Calculated properties

InNaK2As2 [Ibam] | r²SCAN+rVV10 | elongation of the Wulff shape 1.03 | equilibrium morphology flatness 1.86 | fraction of the Wulff shape covered by the predominant {hkl} family 50 % | mean specific surface energy of the Wulff polyhedron 0.40 J/m² | nanoparticle formation energy (size 5 nm) -0.554 eV per atom | degree of sphericity of the equilibrium crystal habit 0.864
Ti3Na2O7 [P21/m] | DFT-r2SCAN | elongation of the Wulff shape 1.21 | equilibrium morphology flatness 1.41 | fraction of the Wulff shape covered by the predominant {hkl} family 39 % | mean specific surface energy of the Wulff polyhedron 0.64 J/m² | nanoparticle formation energy (size 5 nm) -2.949 eV per atom | degree of sphericity of the equilibrium crystal habit 0.82
L21 GaTaCo2 | DFT-r2SCAN | elongation of the Wulff shape 1 | equilibrium morphology flatness 1 | mean specific surface energy of the Wulff polyhedron 2.687 J/m² | nanoparticle formation energy (size 5 nm) -0.095 eV per atom | degree of sphericity of the equilibrium crystal habit 0.95
Ba3CdTa2O9 [P-3m1] | DFT-r2SCAN | elongation of the Wulff shape 1 | equilibrium morphology flatness 1.16 | fraction of the Wulff shape covered by the predominant {hkl} family 48 % | mean specific surface energy of the Wulff polyhedron 1.02 J/m² | nanoparticle formation energy (size 5 nm) -2.945 eV per atom | degree of sphericity of the equilibrium crystal habit 0.95
Sc5AsS4 [Immm] | r²SCAN+rVV10 | elongation of the Wulff shape 1.01 | equilibrium morphology flatness 1 | mean specific surface energy of the Wulff polyhedron 0.828 J/m² | nanoparticle formation energy (size 5 nm) -1.911 eV per atom | degree of sphericity of the equilibrium crystal habit 0.81
Ga2Ba4O7 [P21/c] | DFT-r2SCAN | elongation of the Wulff shape 1.06 | equilibrium morphology flatness 1.29 | fraction of the Wulff shape covered by the predominant {hkl} family 33 % | mean specific surface energy of the Wulff polyhedron 0.74 J/m² | nanoparticle formation energy (size 5 nm) -2.549 eV per atom | degree of sphericity of the equilibrium crystal habit 0.89
Cu5Ge [R32] | r²SCAN+rVV10 | elongation of the Wulff shape 1.08 | equilibrium morphology flatness 1 | fraction of the Wulff shape covered by the predominant {hkl} family 38 % | mean specific surface energy of the Wulff polyhedron 1.553 J/m² | nanoparticle formation energy (size 5 nm) 0.146 eV per atom | degree of sphericity of the equilibrium crystal habit 0.94
YRbTe2 [P63/mmc] | r²SCAN+rVV10 | elongation of the Wulff shape 1.1 | equilibrium morphology flatness 1 | fraction of the Wulff shape covered by the predominant {hkl} family 46 % | mean specific surface energy of the Wulff polyhedron 0.50 J/m² | nanoparticle formation energy (size 5 nm) -1.511 eV per atom | degree of sphericity of the equilibrium crystal habit 0.94
Hg3Na5Cs [Cmcm] | DFT-r2SCAN | elongation of the Wulff shape 1.02 | equilibrium morphology flatness 1.02 | nanoparticle formation energy (size 5 nm) -0.085 eV per atom
LaCa4Te5 [I4/mmm] | r²SCAN+rVV10 | elongation of the Wulff shape 1 | equilibrium morphology flatness 1.06 | mean specific surface energy of the Wulff polyhedron 0.48 J/m² | nanoparticle formation energy (size 5 nm) -1.747 eV per atom | degree of sphericity of the equilibrium crystal habit 0.81
Co3Ca2O8 [C2/m] | DFT-r2SCAN | elongation of the Wulff shape 1.16 | equilibrium morphology flatness 1.11 | fraction of the Wulff shape covered by the predominant {hkl} family 32 % | mean specific surface energy of the Wulff polyhedron 1.02 J/m² | nanoparticle formation energy (size 5 nm) -1.758 eV per atom | degree of sphericity of the equilibrium crystal habit 0.92
xifengite (Fe5Si3) | DFT-r2SCAN | elongation of the Wulff shape 1 | equilibrium morphology flatness 1.2 | fraction of the Wulff shape covered by the predominant {hkl} family 37 % | mean specific surface energy of the Wulff polyhedron 1.963 J/m² | nanoparticle formation energy (size 5 nm) -0.065 eV per atom | degree of sphericity of the equilibrium crystal habit 0.96
ThLaN2 [R-3m] | DFT-r2SCAN | elongation of the Wulff shape 1 | equilibrium morphology flatness 1.01 | mean specific surface energy of the Wulff polyhedron 1.009 J/m² | nanoparticle formation energy (size 5 nm) -1.538 eV per atom
GaMo4Se8 [F-43m] | DFT-r2SCAN | elongation of the Wulff shape 1 | equilibrium morphology flatness 1 | fraction of the Wulff shape covered by the predominant {hkl} family 100 % | mean specific surface energy of the Wulff polyhedron 0.38 J/m² | nanoparticle formation energy (size 5 nm) -0.627 eV per atom | degree of sphericity of the equilibrium crystal habit 0.806
zircon-type VScO4 | r²SCAN+U | elongation of the Wulff shape 1.4 | equilibrium morphology flatness 1 | fraction of the Wulff shape covered by the predominant {hkl} family 59 % | mean specific surface energy of the Wulff polyhedron 0.69 J/m² | nanoparticle formation energy (size 5 nm) -2.996 eV per atom | degree of sphericity of the equilibrium crystal habit 0.863
Sn2SrAs2 [R-3m] | r²SCAN+rVV10 | elongation of the Wulff shape 1 | equilibrium morphology flatness 1.435 | fraction of the Wulff shape covered by the predominant {hkl} family 46 % | mean specific surface energy of the Wulff polyhedron 0.46 J/m² | nanoparticle formation energy (size 5 nm) -0.544 eV per atom | degree of sphericity of the equilibrium crystal habit 0.85
Nb2NiO6 [P42/mnm] | r²SCAN+U | elongation of the Wulff shape 1.22 | equilibrium morphology flatness 1 | fraction of the Wulff shape covered by the predominant {hkl} family 25 % | mean specific surface energy of the Wulff polyhedron 1.17 J/m² | nanoparticle formation energy (size 5 nm) -2.516 eV per atom | degree of sphericity of the equilibrium crystal habit 0.96
Ti4KS8 [R-3m] | DFT-r2SCAN | elongation of the Wulff shape 1 | fraction of the Wulff shape covered by the predominant {hkl} family 34 % | mean specific surface energy of the Wulff polyhedron 0.277 J/m² | nanoparticle formation energy (size 5 nm) -1.535 eV per atom | degree of sphericity of the equilibrium crystal habit 0.84
GaY3N [Pm-3m] | DFT-r2SCAN | elongation of the Wulff shape 1 | equilibrium morphology flatness 1 | fraction of the Wulff shape covered by the predominant {hkl} family 53 % | mean specific surface energy of the Wulff polyhedron 1.251 J/m² | nanoparticle formation energy (size 5 nm) -0.913 eV per atom | degree of sphericity of the equilibrium crystal habit 0.94
FePd7 [I4/mmm] | DFT-r2SCAN | elongation of the Wulff shape 1 | equilibrium morphology flatness 1.03 | mean specific surface energy of the Wulff polyhedron 1.674 J/m² | nanoparticle formation energy (size 5 nm) 0.088 eV per atom | degree of sphericity of the equilibrium crystal habit 0.94
Ni8V [I4/mmm] | DFT-r2SCAN | elongation of the Wulff shape 1.07 | equilibrium morphology flatness 1 | fraction of the Wulff shape covered by the predominant {hkl} family 53 % | mean specific surface energy of the Wulff polyhedron 2.442 J/m² | nanoparticle formation energy (size 5 nm) 0.115 eV per atom | degree of sphericity of the equilibrium crystal habit 0.94
TiZnF6 [R-3] | DFT-r2SCAN | elongation of the Wulff shape 1 | equilibrium morphology flatness 1.01 | fraction of the Wulff shape covered by the predominant {hkl} family 88 % | mean specific surface energy of the Wulff polyhedron 0.36 J/m² | nanoparticle formation energy (size 5 nm) -3.244 eV per atom | degree of sphericity of the equilibrium crystal habit 0.852
Sn5Te7 [C2/m] | r²SCAN+rVV10 (remark: with most of the surface rearranged) | elongation of the Wulff shape 1.28 | equilibrium morphology flatness 1.237 | fraction of the Wulff shape covered by the predominant {hkl} family 25 % | mean specific surface energy of the Wulff polyhedron 0.32 J/m² | nanoparticle formation energy (size 5 nm) -0.117 eV per atom | degree of sphericity of the equilibrium crystal habit 0.92
Ga2V4O9 [P-3c1] | r²SCAN+rVV10 | elongation of the Wulff shape 1 | equilibrium morphology flatness 1.12 | mean specific surface energy of the Wulff polyhedron 1.696 J/m² | nanoparticle formation energy (size 5 nm) -2.353 eV per atom | degree of sphericity of the equilibrium crystal habit 0.97